Formula  Space group  System  Functional  Result
triclinic Cs4MnAs2S8  P-1, No. 2  (001) surface, Cs termination above 2 S  r²SCAN+rVV10  outward shift δz of outer Cs atoms with respect to mid-slab -0.39 angstrom
orthorhombic BiIn2S4  Imma, No. 74  (101) surface, half a layer of In termination above In and 4 S  r²SCAN+rVV10  outward shift δz of outer In atoms with respect to mid-slab 0.25 angstrom
Ba7Al4Sb9  Pmmn  (110) surface, ending in half a plane of Sb over Ba  r²SCAN+rVV10  outward shift δz of outer Sb atoms with respect to mid-slab -0.21 angstrom
orthorhombic KLiZnP2O7  Pmc21, No. 26  (110) surface, half a layer of K termination above 2 O  DFT (r2SCAN)  outward shift δz of outer K atoms with respect to mid-slab -0.30 angstrom
triclinic Ni9O10  P-1, No. 2  (2-21) surface, O termination above Ni9O8  r²SCAN+U  outward shift δz of outer O atoms with respect to mid-slab 0.03 angstrom
Ti6Ga2C  Fm-3m  (111) surface, ending in Ti3Ga over C  DFT (r2SCAN)  outward shift δz of outer Ga atoms with respect to mid-slab 0.04 angstrom; outward shift δz of outer Ti atoms with respect to mid-slab 0.00 angstrom
Ba2EuTaO6  R-3  (11-20) surface, ending in half a plane of O over O  DFT (r2SCAN)  outward shift δz of outer O atoms with respect to mid-slab -0.42 angstrom
tetragonal RuSn2  I4/mcm, No. 140  (110) surface, half a layer of Sn termination above Sn  DFT (r2SCAN)  outward shift δz of outer Sn atoms with respect to mid-slab -0.14 angstrom
orthorhombic GeV2O4F2  Pnma, No. 62  (110) surface, O termination above V  r²SCAN+U  outward shift δz of outer O atoms with respect to mid-slab -0.16 angstrom
tetragonal Sc2Rh5GaB2  P4/mbm, No. 127  (110) surface, half a layer of Ga termination above ScRh2  DFT (r2SCAN)  outward shift δz of outer Ga atoms with respect to mid-slab -0.19 angstrom
monoclinic Mg5CoO6  C2/m, No. 12  (131) surface, Mg5CoO6 termination above Mg5CoO6  r²SCAN+U  outward shift δz of outer O atoms with respect to mid-slab 0.02 angstrom; outward shift δz of outer Mg atoms with respect to mid-slab -0.03 angstrom; outward shift δz of outer Co atoms with respect to mid-slab 0.00 angstrom
TlHgAsS3  Cmce  (110) surface, ending in Tl over S and 2 S  r²SCAN+rVV10  outward shift δz of outer Tl atoms with respect to mid-slab 0.13 angstrom
orthorhombic ZrPdSi  Pnma, No. 62  (210) surface, Si termination above Zr  DFT (r2SCAN)  outward shift δz of outer Si atoms with respect to mid-slab -0.01 angstrom
monoclinic HoNbO4  C2/c, No. 15  (11-1) surface, O termination above Ho  DFT (r2SCAN)  outward shift δz of outer O atoms with respect to mid-slab 0.07 angstrom
Sr3Ta2O8  C2/c  (001) surface, ending in half a plane of Sr over O, O, Ta, O, O, Sr, O, O, Ta, O, O, 2 Sr and O  DFT (r2SCAN)  outward shift δz of outer Sr atoms with respect to mid-slab -0.45 angstrom
Ga3AlO6  P-1  (001) surface, ending in 2 O over GaAl  DFT (r2SCAN)  outward shift δz of outer O atoms with respect to mid-slab -0.14 angstrom
GaSiSe  R-3m  (0001) surface, ending in Se over Ga  r²SCAN+rVV10  outward shift δz of outer Se atoms with respect to mid-slab 0.00 angstrom
cubic MgCd7Te8  F-43m, No. 216  (110) surface, half a layer of Cd4Te4 termination above MgCd3Te4  r²SCAN+rVV10  outward shift δz of outer Te atoms with respect to mid-slab 0.19 angstrom; outward shift δz of outer Cd atoms with respect to mid-slab -0.66 angstrom
triclinic CuWO4  P-1, No. 2  (110) surface, O termination above WO  DFT (r2SCAN)  outward shift δz of outer O atoms with respect to mid-slab 0.47 angstrom
LaMn2O5  Pbam  (010) surface, ending in 2 O over La  r²SCAN+U  outward shift δz of outer O atoms with respect to mid-slab -0.11 angstrom
triclinic Y3BiO7  P-1, No. 2  (001) surface, half a layer of Bi termination above O  DFT (r2SCAN)  outward shift δz of outer Bi atoms with respect to mid-slab 0.12 angstrom
YAM (Y4Al2O9)  -  (20-1) surface, Y4Al2O9 termination above Y4Al2O9  DFT (r2SCAN)  outward shift δz of outer Y atoms with respect to mid-slab -0.19 angstrom
orthorhombic ScGe2  Cmcm, No. 63  (001) surface, half a layer of ScGe2 termination above ScGe2  DFT (r2SCAN)  outward shift δz of outer Sc atoms with respect to mid-slab -0.03 angstrom
tetragonal Gd2NiO4  I4/mmm, No. 139  (110) surface, half a layer of O termination above Gd2NiO2  r²SCAN+U  outward shift δz of outer O atoms with respect to mid-slab -0.26 angstrom